Simulation summary

Crystal  Symmetry  System  Theory  Remark  Result
reaction CH2CHCH(CH2)O* + O* → CH2CCH(CH2)O* + OH* on the Rh(100) surface  -  -  RPBE//rev-vdW-DF2  -  Ea relative to separately adsorbed reactants 1.29 eV
amorphous In-Ga-Zn oxide (In:Ga:Zn = 3:2:1)  -  Ga atom (with a share of the trapped electrons; neighbours O at 1.94, 2.00, 2.05 and 2.10 Å; nearest metal In at 2.64 Å; 1.66 Å from the defect) at an O vacancy with one H 2.9 Å away (charge -1; as H on metal; the missing O was bonded to 1 In, 1 Ga and 2 Zn; the metals nearest to the vacant site are Ga at 1.7 Å, In at 1.9 Å, Zn at 2.2 Å, Zn at 2.3 Å and In at 3.6 Å)  LAK ΔSCF on r2SCAN geometries  not checked against measurements; a learned potential made the glass; it may ionize in a larger cell; metals trap two of the electrons, and in HSE06 such forms are almost never as stable as charge +1; without the cell's charged background, about 0.2 eV higher per unit of positive charge  Ga 2p core-level binding energy shift relative to the Ga average in the defect-free film 0.07 eV
Si(111) with a full monolayer of F, one bound to each top Si atom  -  B atom (in BCl2; bonded to 2 Cl, and to F of the surface) of reacted BCl3 (split into BCl2F (with F from the slab, with no bond to the surface) and Cl (on Si)), coverage 0.87 per nm²  r2SCAN on r2SCAN+rVV10 geometries  an idealized termination; other products may be lower  ground-state Bader charge of B 2.21 e; q_Bader(B) with the core hole (hole charge included) 1.24 e; screening electrons gained by the adsorbate with the core hole (Bader count, which overstates charge transfer) 0.34
tetragonal SrTiO3  I4/mcm  Os on Ti's site, charge +3, spin 1/2, about C1 symmetry, nucleus: Os with 6 O at 1.82 to 1.89 Å, part of the defect and with the most spin  HSE06  transition-metal guests' couplings missed their lab check; much of the isotropic part may be the PAW potential's error; the PAW potential made test molecules' isotropic parts too large; some of the distortion may be the host's own; the orbital term is left out, and may be large; the isotropic part lacks core polarization; in a test radical the isotropic part was over 25% off the all-electron value  ¹⁸⁹Os isotropic hyperfine coupling constant -321 MHz
amorphous Ga2O3  -  O atom (neighbours Ga at 1.83 Å (which has 4 O), Ga at 1.88 Å (4 O), Ga at 1.90 Å (4 O); 3.37 Å from the defect) at an O vacancy holding one H (charge -1; as H on metal; the missing O was bonded to 3 Ga; nearest metals Ga at 1.9 Å, Ga at 2.0 Å, Ga at 2.2 Å, Ga at 3.0 Å and Ga at 3.2 Å)  HSE06 on r2SCAN geometries  such values missed their lab check; a learned potential made the glass; metals trap two of the electrons  ¹⁷O quadrupolar coupling constant C_Q 6.13 MHz; EFG asymmetry parameter η 0.41
a-HfO2 on a-SiO2  -  Hf atom (bonded to 7 O at 1.96 to 2.40 Å; bonded to the added O; 0.1 Å into the amorphous SiO2 from the interface) at interstitial O (charge -2; 1.4 Å into the amorphous SiO2 from the interface) in a stack  PBEsol ΔSCF on HSE06 geometries  atoms' shifts narrowly missed their lab check; one small model of the interface; includes a wider rearrangement of the stack; the frozen core made Hf's shifts 21% too large in test molecules  Hf 4f BE shift vs. the same atom without the defect -0.56 eV; initial-state part of the defect-induced Hf 4f BE shift (same atom, with vs. without the defect) -0.61 eV; final-state relaxation contribution to the Hf 4f BE shift vs. the same atom with no defect 0.05 eV
O vacancy with 2 neighboring O replaced by 2 N, near the a-SiO2/a-InGaZnO4 interface  -  1.6 Å into the amorphous SiO2 from interface 1  r2SCAN  one site in one model; includes a wider rearrangement of the stack; not checked against measurements  ΔE_pass vs. gas-phase N2 and O2 molecules, negative if exothermic, EF at the mid-gap of a-InGaZnO4 8.79 eV
hydroxylated (101) face of α-cristobalite SiO2 with 4.9 OH nm⁻² present as single silanols  -  band of the C-H stretch of CH bonded to two C and Ir (mixed with the antisymmetric C-H stretch of CH2 bonded to two C; 5 modes per cell) at the reacting site after the step O-H* + Ir(EtCp)(cod) → O-Ir(cod)* + EtCpH (cod = 1,5-cyclooctadiene), 1.6 nm² cell  PBEsol  another conformer than in r2SCAN+rVV10; the product may have lower forms  mean length of the bonds involved in the stretch 1.102 Å
H3PO4-mediated Ti–O bond scission in the TiO2 model cluster Ti(OH)2F-OTi(OH)3 in water  -  3 further explicit waters, etchant at 1 mol/L, a path on which the metal first binds the new group  LC-ωPBE-D3(BJ)/SMD//B3LYP-D4  this method missed its lab check; includes the metal's uptake of water; the metal may hold too few waters; forms with a further bridge, which can be much lower, were left out  ΔG of the reactant complex vs. separated reactants (25 °C) -28.1 kJ mol⁻¹; G(TS1) − G(separated reactants) for Ti–O formation at 25 °C -6.4 kJ mol⁻¹; G_rel of the 1st intermediate (intact bond, new metal-bound group other than H2O, T = 25 °C, referenced to separated reactants) -49.9 kJ mol⁻¹; free energy of the second transition state (2 hydrogen transfers) with respect to the isolated reactants at 25 °C -17.7 kJ mol⁻¹; G(INT2) − G(separated reactants) at 25 °C (bond intact, new non-aqua ligand on the metal) -38.0 kJ mol⁻¹; product-complex free energy at 25 °C, referenced to the free reactants -16.8 kJ mol⁻¹
ScAl2  Fd-3m  suspended (100)-oriented film, 1.83 nm in thickness,, 19 atomic layers, both faces Al-terminated, 300 K, current along the less conductive in-plane <110> axis, by projection on atomic spheres  r2SCAN  -  layer-resolved ballistic conductance fraction (layer 7 from the top, Al plane) 1.6 %; layer-resolved ballistic conductance fraction (layer 8 from the top, Sc plane) 9.3 %; layer-resolved ballistic conductance fraction (layer 9 from the top, Al plane) 1.5 %; layer-resolved ballistic conductance fraction (layer 10 from the top, Sc plane) 8.4 %; layer-resolved ballistic conductance fraction (layer 11 from the top, Al plane) 1.5 %; layer-resolved ballistic conductance fraction (layer 12 from the top, Sc plane) 8.1 %
tetragonal (P42/nmc) Hf0.5Zr0.5O2 with Sc on 9.38% of the cation sites and V on 9.38% of the cation sites  -  stress-free, one quasi-random Hf13Zr13Sc3V3O64 cell  PBEsol  not checked against measurements; the tetragonal cell is distorted, and is tetragonal only on average  calculated bandgap (counting any defect levels) 2.21 eV
amorphous InGaZnO4 with a surface OH density of 6.9 nm⁻²  -  Hf atom (in C12H33HfN4; bonded to 4 N, and to 2 O of the surface) of reacted Hf(NEtMe)4 (turned into C12H33HfN4 (with H from the slab, on Ga and O)), coverage 0.43 per nm²  PBEsol ΔSCF on r2SCAN+rVV10 geometries  not checked against measurements; one small patch, and a learned potential made the glass; the surface is metastable, as it has a lower form; other products may be lower; less sure for a transition metal in a compound  Hf 4f7/2 core-level shift with respect to Hf bound to 4 N in gas-phase TEMAH 0.09 eV
a Si vacancy near the interface of SiO2 on 4H-SiC(1-100)  -  1.0 Å into the 4H-SiC from interface 1, at a site bonded to 3 C + 1 O, Fermi level at the VBM of 4H-SiC, against Si  r2SCAN  one site in one model; includes a wider rearrangement of the stack; its rebonding leaves an atom further out short of a bond; not checked against measurements  formation energy for a defect charge of -4 16.98 eV
aqueous Mo-O scission with OH⁻ as the etching species (MoO2(OH)-OMoO2OH cluster for MoO3)  -  4 further explicit waters, etchant at 1 mol/L, hydrolysis  PBE0-D3(BJ)/SMD//B3LYP-D4  this method missed its lab check; includes the metal's uptake of water; the metal may hold too few waters; forms with a further bridge, which can be much lower, were left out  ΔG of the reactant complex vs. separated reactants (25 °C) -113.5 kJ mol⁻¹; free energy change from the separate reactants to the Mo-O bond-breaking transition state at 25 °C -55.7 kJ mol⁻¹; product-complex free energy at 25 °C, referenced to the free reactants -94.5 kJ mol⁻¹
amorphous GaZnO_x (Ga/Zn = 1/2)  -  O atom (bonded to 1 Ga and 2 Zn; 2.96 Å from the defect) at interstitial H (charge -1; as a hydroxyl; nearest metals Zn at 2.5 Å, Zn at 2.6 Å, Ga at 2.7 Å, Zn at 2.7 Å and Ga at 2.7 Å)  r2SCAN  not checked against measurements; a learned potential made the glass; metals trap two of the electrons, and in HSE06 such forms are almost never as stable as charge +1; includes a lasting rearrangement of the glass; without the cell's charged background, about 0.2 eV higher per unit of positive charge; with the core hole its sign may differ  ΔEB(O 1s, initial state) with respect to the pristine-film O average -0.16 eV; initial-state O 1s core-level shift (CLS) from the same atom's binding energy in the pristine structure -0.14 eV
SiHI2 adsorbed on Si-terminated PtSi(011) (axes b < a < c) precovered with 4.4 PF3 per nm²  -  1.58 nm² cell  rev-vdW-DF2  the layer rearranges into a lower form than its reference; an adsorbed state may be short-lived; the search may have missed a lower arrangement of the layer  shortest I-Si distance (adsorbate I, surface Si) 2.73 Å; nearest-neighbour distance from adsorbate Si to surface Si 2.41 Å; length of the longest I-Si bond within the adsorbed species 2.55 Å; Si–H bond distance in the adsorbate 1.49 Å
vapour-phase ligand metathesis SiHCl3 + Si(CH3)3(N(CH3)2) → SiHCl2N(CH3)2 + SiCl(CH3)3  -  -  ωB97M-V//ωB97X-D3(BJ)  -  Eckart tunnelling factor κ at 100 °C for the highest TS 1; Eckart tunnelling factor κ at 200 °C for the highest TS 1; Eckart tunnelling factor κ at 300 °C for the highest TS 1; Eckart tunnelling factor κ at 400 °C for the highest TS 1
the aqueous cleavage of the Ge-Si bond of GeH3-SiH3 (a cluster model of SiGe) by water (helped by H3PO4)  -  3 further explicit waters, etchant at 1 mol/L, direct path with no adduct  LC-ωPBE-D3(BJ)/SMD//B3LYP-D4  this method missed its lab check  ΔG of the reactant complex vs. separated reactants (25 °C) 25.7 kJ mol⁻¹; ΔG‡ relative to separated reactants (Ge–O forming, Ge–Si breaking, 2 H transfers, 25 °C) 198.1 kJ mol⁻¹; product-complex free energy at 25 °C, referenced to the free reactants 28.1 kJ mol⁻¹
sapphire (aluminum oxide)  -  Hf-on-Al substitution complexed with the O self-interstitial, charge +2, spin 1/2, about C1 symmetry, nucleus: Al with 6 O at 1.75 to 1.93 Å, 1.78 Å from the atom with the most spin  r2SCAN on HSE06 geometries  the isotropic part lacks core polarization  ²⁷Al isotropic hyperfine coupling constant -21.0 MHz; axial part b of the aluminum-27 hyperfine interaction (A∥ = A_iso + 2b) 0.72 MHz
bare RuAl(110)  -  ordered monolayer of the alkyne C10H18 (R-C≡CH → RCC* + ½ H2, R = octyl), 3.99 molecules per nm², 1 per cell  rev-vdW-DF2  this kind of calculation missed its lab check; r2SCAN+rVV10's magnetism here may be an artefact  film thickness from the topmost atom of the uncoated substrate to the topmost atom of the monolayer, ignoring hydrogen 9.1 Å
diniobium nitride (Nb2N)  P-31m  V_N–Cl complex, the lowest of the inequivalent N sites, Cl next to 6 Nb, including the vacancy's formation, Cl taken from Cl2 gas, removed N referred to the pure element  PBEsol on rescaled r2SCAN geometries  not checked against measurements  solution energy without ZPE correction 5.00 eV; energy of solution corrected for zero-point vibrations using r2SCAN frequencies 5.05 eV
α-Ga2O3 (R-3c) with H on 2.08% of the O sites (1.3×10²¹ cm⁻³)  -  periodic array of neutral dopants, at the undoped r2SCAN lattice, no spin-orbit coupling  HSE06 on r2SCAN geometries  this method missed its lab check  calculated change in the gap between the host-like VBM and CBM on doping 0.086 eV
wurtzite AlN  P63mc  P on N's site, net spin 1 μB at charge +1 and 0 μB at charge 0  DD-r2SCAN  such values missed their lab check  vertical transition energy for radiative electron capture, initial charge state +1 4.33 eV; vertical photoionization energy for electron emission from charge state 0 5.99 eV; vertical photoluminescence energy for hole capture at charge 0 0.65 eV; vertical absorption energy for exciting a valence band electron to the defect at charge +1 2.32 eV
TiN(100) with 2 O substituted for each N at 8.4 per nm², from the bare surface  -  recoil ejection of TiO from the surface, kick along the outward normal to the group TiO as a whole with ligands that it shared with its neighbours, which has 3 Ti-O and 1 O-Ti bonds to the surface and whose Ti lies 0.61 Å below the highest atom, 0.71 nm² cell at 0 K  r2SCAN molecular dynamics  not checked against measurements  estimated outward kinetic energy of the ejected TiO after a recoil of 13.89 eV 0.31 eV; estimated outward kinetic energy of the ejected TiO after a recoil of 15.78 eV 2.53 eV; estimated outward kinetic energy of the ejected TiO after a recoil of 18.9 eV 6.05 eV
bare Ru(10-10) substrate  -  ordered monolayer of the amine C12H27N (R-NH2 → RNH2*, R = dodecyl), 3.49 molecules per nm², 2 per cell  rev-vdW-DF2  this kind of calculation missed its lab check  film thickness from the topmost atom of the uncoated substrate to the topmost atom of the monolayer, ignoring hydrogen 11.2 Å
gallium phosphide (GaP)  -  Ir-on-Ga substitution, net spin 3 μB at charge -1 and 2 μB at charge -2  DD-r2SCAN  the spin is unsure  (1-/2-) charge transition level above the VBM 1.87 eV; (1-/2-) charge transition level below the CBM 0.48 eV
shorted metal-ferroelectric-metal structure of Pca2_1 Hf0.5Zr0.5O2(111) with Ru(0001) as top and bottom electrodes  -  6 cation planes thick, ordered alloy, hcp Ru strained to fit the film, abrupt single-domain model, polarization counted from cubic fluorite, with Al in place of the metal of the electrode's first plane at its top interface, polarized toward the top interface  RPBE on r2SCAN+rVV10 geometries  the same calculation in HSE06 missed its lab check  Schottky barrier for electrons ΦBn (P away from the contact) 1.54 eV; electron barrier height for polarization directed toward the interface 1.23 eV; depth of the valence-band maximum below the electrode Fermi level (P away from the interface) 2.58 eV; hole barrier Φh at the interface with positive bound polarization charge 2.89 eV
ordered Hf0.5Zr0.5O2  Pc  Ga-on-Hf substitution complexed with a Ta-on-Hf substitution, polar orthorhombic phase, Hf and Zr in alternate (001) planes, charge -1, spin 1/2, about C1 symmetry, nucleus: Ta with 7 O at 1.98 to 2.33 Å, part of the defect and with the most spin  r2SCAN on HSE06 geometries  -  site spin magnetisation (Voronoi-cell integration) 0.646 electrons
amorphous InZnO_x (In/Zn = 1/3)  -  Zn atom (bonded to 3 O and 1 H; to 4 O without the defect; 1.91 Å from the defect) at an O vacancy holding two H (charge +2; as one H on metal and a hydroxyl; the missing O was bonded to 4 Zn; nearest metals Zn at 1.9 Å, Zn at 1.9 Å, Zn at 2.1 Å, Zn at 3.2 Å and Zn at 3.4 Å)  LAK on r2SCAN geometries  such values missed their lab check; a learned potential made the glass  nuclear quadrupole coupling constant C_Q of ⁶⁷Zn 26.9 MHz
copper (Cu)  Fm-3m  (100) cleavage with Ti replacing Cu atoms at the fracture plane, 3.92 Ti per nm² or 1 per 4 primitive cells of the plane, neutral cell, cut between atomic planes 1.79 Å apart  PBEsol on rescaled r2SCAN geometries  the same calculation in r2SCAN missed its lab check; may be of another magnetic state  change in relaxed cleavage energy per titanium atom (energy of segregation from the crystal to the cleaved surface, negative means embrittlement) 0.25 eV; change in relaxed work of separation ΔW_sep/W_sep,0 relative to the pure crystal 4.3 %
interstitial O near the interface of amorphous ZrO2 on amorphous Al2O3  -  2.7 Å into the amorphous Al2O3 from interface 1, bonded to 1 Al + 1 O at charge +2, bonded to 2 Al + 1 Zr at charge -2  HSE06  one site in one model; not converged with the cell's size; its depth differs with its charge; this method missed its lab check  vertical defect level above the valence band edge of amorphous ZrO2, charge state -1 to -2 3.38 eV; reorganisation energy released in charge state -2 after vertical charge transition from -1 1.70 eV; vertical defect level above the valence band edge of amorphous ZrO2, charge state -2 to -1 0.23 eV; reorganisation energy released in charge state -1 after vertical charge transition from -2 1.45 eV; ΔQ between the relaxed geometries of charge states -1 and -2 3.3 amu^½ Å
aluminum antimonide (AlSb)  -  Si-on-Al substitution, charge -1, Si relaxed off the site, like an interstitial beside a vacancy, no free-carrier scattering, 1e20 defects/cm³, 300 K, relaxation-time approximation  r2SCAN + T-matrix and Boltzmann transport  this method missed its lab check on dopants that give free carriers; the defect's scattering is probably a little low  vibrational frequency below which modes carry 50% of the phonon heat flux 0.92 THz; MFP below which phonons contribute 50% of the lattice thermal conductivity 160 nm